DFT results

InGaZnO₄ (amorphous, quench rate = 270 K/ps), In atom (neighbours O at 2.05, 2.16, 2.20, 2.21, 2.28 and 2.30 Å; nearest metal Zn at 2.73 Å; 4.7 Å from the defect) at an O vacancy (charge +1; the missing O was bonded to 1 In, 1 Ga and 2 Zn; nearest metals Ga at 1.7 Å, In at 2.4 Å, Zn at 2.4 Å, Zn at 2.9 Å and Zn at 3.4 Å) by r2SCAN (remark: not checked against measurements; a learned potential made the glass; the structure isn't a minimum in HSE06; this method's Ga and In couplings were 30 to 70% too small in two measured radicals; the isotropic part lacks core polarization; this form is never the stable one in HSE06) → ¹¹⁵In hyperfine tensor average (Axx + Ayy + Azz)/3 34.4 MHz, smallest-magnitude principal value of the ¹¹⁵In hyperfine tensor 32.7 MHz, intermediate-magnitude principal value of the ¹¹⁵In hyperfine tensor 32.8 MHz, principal value of A(¹¹⁵In) with the largest magnitude 37.7 MHz